Calculated properties

perovskite CaTiO3 with 1 Bi for Ca and 1 K for Ca in 8 formula units (lowest arrangement found, stress-free, space group Pmm2, pseudocubic axes a ≤ b ≤ c) was studied in r2SCAN+rVV10 (remark: not checked against measurements; the perovskite cell's tilts and polarity may come from its cation order; functionals give different space groups), where its mean bond angle at the anions that join octahedra equals 156.5 degrees.